crystal, space group, case, functional, remark, result
MoSi2 (110)/1L-GeSe, -, -, r2SCAN+rVV10, -, work of separation without relaxation 1.40 J m-2; vertical separation dz at the interface 2.69 angstrom; WF of the contact 4.13 eV; E_vac(with sheet) − E_vac(without sheet) 0.0603 eV
P63/mmc MoS2(0001) on Fddd RuGa2(001), -, -, r2SCAN+rVV10, -, ideal work of separation (W_sep) 0.784 J m-2; shortest nearest-neighbour distance across the interface 2.44 angstrom; interfacial dipole 0.439 eV
"Al (110) on top of Bi4O7 (010), fit 3", -, -, r2SCAN+rVV10 with HSE06 band edges, this method failed a lab check: a barrier's change between two metals on one substrate, Schottky barrier to the conduction band 0.387 eV; Schottky barrier to the valence band 1.70 eV
junction between Y0.5La0.5ScO3 and NaNbO3 on a (001) NaNbO3 substrate, -, -, a dielectric-dependent hybrid + spin-orbit coupling, -, ΔEv (first layer relative to the second layer) 0.353 eV; calculated energy gap of the first layer 6.37 eV; calculated energy gap of the second layer 3.53 eV
I4/mmm Ca4Sb2O(001) on Fm-3m RbBr(100), -, -, r2SCAN+rVV10, -, ideal work of separation (W_sep) 0.599 J m-2; shortest nearest-neighbour distance across the interface 3.04 angstrom; interfacial dipole 1.55 eV
cubic TaN (100)/ferroelectric orthorhombic HfO2 (100) junction, -, -, r2SCAN+rVV10, -, shortest nearest-neighbour distance across the interface 2.08 angstrom; interfacial dipole -1.09 eV
P6/mmm SrAg5(10-10) on Cmcm ZrSi2(001), -, -, r2SCAN+rVV10, -, ideal work of separation (W_sep) 1.80 J m-2; shortest nearest-neighbour distance across the interface 2.44 angstrom; work function of the film minus that of the substrate -0.229 eV
Ti6N5, C2/m, -, r2SCAN, -, shear modulus 161 GPa; Young modulus 397 GPa
Ca3AlAs3, Pnma, -, r2SCAN, -, formation energy per atom -1.27 eV per atom
CoNi on amorphous HfO2, -, -, r2SCAN with HSE06 band edges, a learned potential made the glass; doubtful, Schottky barrier to the valence band 3.53 eV
"Fm-3m ThO2(111) on Fd-3m Si(111), fit 3", -, -, r2SCAN+rVV10, -, shortest nearest-neighbour distance across the interface 1.73 angstrom
CaS (100)/Ba3V2O8 (01-12) junction, -, -, r2SCAN+rVV10, -, ideal work of separation (W_sep) 0.656 J m-2; shortest nearest-neighbour distance across the interface 2.38 angstrom; interfacial dipole 1.03 eV
"Ag (110)/Ba2PCl (0001) junction, fit 2", -, -, r2SCAN+rVV10, -, shortest nearest-neighbour distance across the interface 2.56 angstrom; interfacial dipole 0.396 eV
HfSi (110)/CuSe2 (010) junction, -, -, r2SCAN+rVV10, -, ideal work of separation (W_sep) 2.23 J m-2; shortest nearest-neighbour distance across the interface 2.34 angstrom; work function of the film minus that of the substrate -1.50 eV
Fe (110)/La2SiO5 (−101) (X1 oxyorthosilicate structure) interface, -, -, r2SCAN+rVV10, -, film–substrate separation 1.97 angstrom
RuO2 (100)/CaP (10-10) junction, -, -, r2SCAN+rVV10, -, shortest nearest-neighbour distance across the interface 1.64 angstrom; interfacial dipole 2.62 eV
AlInN2 (110) [wurtzite (10-10)]/Ag2ZnSiS4 (010) junction, -, -, r2SCAN+rVV10, -, ideal work of separation (W_sep) 1.23 J m-2; shortest nearest-neighbour distance across the interface 1.72 angstrom; interfacial dipole -1.01 eV
LiF (100) covered by Sr2NBr (0001), -, -, r2SCAN+rVV10 with HSE06 band edges, -, ΔEv (film relative to the substrate) 3.33 eV; ΔEc (film relative to the substrate) -5.64 eV
"Ta3B2 (100)/SiB3 (010) junction, fit 2", -, -, r2SCAN+rVV10, this method failed a lab check: work of separation, ideal work of separation (W_sep) 4.53 J m-2
Sc2CoCuSn2, P3m1, partner: MgO(001), "a learned potential, on a structure that it relaxed and DFT didn't", -, "MLIP work of adhesion to MgO(001) (MLIP-relaxed structure, no DFT relaxation) 0.82 J m-2; Wad/W_coh with MgO(001) (MLIP energies and geometry, not DFT-relaxed) 0.24"
W0.5Mo0.5Se2/SnS van der Waals heterostructure, -, -, r2SCAN+rVV10 with HSE06 band edges, this method failed a lab check: barrier for holes, ΔEv (bottom layer relative to the top layer) 0.323 eV
junction between Cd0.0625Zn0.9375Se and Cd0.5Zn0.5S on a (001) GaAs substrate, -, -, HSE06 + spin-orbit coupling, -, ΔEc (second layer relative to the first layer) -0.328 eV; ΔEv (first layer relative to the second layer) 0.662 eV; calculated energy gap of the first layer 2.23 eV; calculated energy gap of the second layer 2.57 eV
"YF3 (010)/Li2AgSb (100) junction, fit 2", -, -, r2SCAN+rVV10, -, ideal work of separation (W_sep) 0.443 J m-2; shortest nearest-neighbour distance across the interface 1.78 angstrom; interfacial dipole -0.387 eV
junction between β-AlGaO3 and β-Ga1.75In0.25O3 on a (001) β-Ga2O3 substrate, -, -, a dielectric-dependent hybrid + spin-orbit coupling, -, ΔEc (second layer relative to the first layer) -1.07 eV; calculated energy gap of the first layer 6.04 eV; calculated energy gap of the second layer 4.86 eV
I4/mmm TaNi2(001) on P-3m1 Mg3Nb6O11(01-12), -, -, r2SCAN+rVV10, -, shortest nearest-neighbour distance across the interface 1.87 angstrom; interfacial dipole 2.00 eV
"Ag (111)/KAgO (110) junction, fit 2", -, -, r2SCAN+rVV10, this method failed a lab check: work of separation, ideal work of separation (W_sep) 0.616 J m-2
Pm-3m Cu3Au(111) on P-3c1 Mg4Ta2O9(0001), -, -, r2SCAN+rVV10, this method failed a lab check: work of separation, ideal work of separation (W_sep) 0.730 J m-2
"TiN (100)/CuInTe2 (110) junction, fit 3", -, -, r2SCAN+rVV10, -, shortest nearest-neighbour distance across the interface 2.02 angstrom; interfacial dipole -1.96 eV
NaScO2 (10-14)/SnO2 (110) junction, -, -, r2SCAN+rVV10, -, ideal work of separation (W_sep) 1.68 J m-2; shortest nearest-neighbour distance across the interface 2.06 angstrom; interfacial dipole -2.87 eV
NiSb2 (110)/InGaN2 (010) [wurtzite (10-10)] junction, -, -, r2SCAN+rVV10, -, shortest nearest-neighbour distance across the interface 2.01 angstrom; interfacial dipole 0.397 eV
junction between Ga0.5625In0.4375Sb and Al0.875In0.125Sb on a (001) GaSb substrate, -, -, HSE06 + spin-orbit coupling, -, ΔEc (second layer relative to the first layer) 0.562 eV; ΔEv (first layer relative to the second layer) 0.463 eV; calculated energy gap of the first layer 0.326 eV; calculated energy gap of the second layer 1.35 eV
junction between SrHfO3 and BaGe0.25Ti0.75O3 on a (001) LaScO3 substrate, -, -, a dielectric-dependent hybrid + spin-orbit coupling, -, ΔEv (first layer relative to the second layer) -0.765 eV; calculated energy gap of the first layer 6.40 eV; calculated energy gap of the second layer 3.21 eV